With DFT-PBEsol, we obtain for the band of the antisymmetric C-H stretch of CH3 bonded to N (the 2nd highest in wavenumber of 3 such; 3 modes per cell) at the reacting site after the step Si-H* + Hf(NMe2)4 → Si-Hf(NMe2)3* + HNMe2 on (0001)-oriented SiC (4H polytype) with one hydrogen atom bonded to each uppermost silicon atom (simulation cell of 1.0 nm²) (remark: not checked against measurements; the product may have lower forms) a surface-normal component of the infrared intensity per cell of 3.5 km/mol.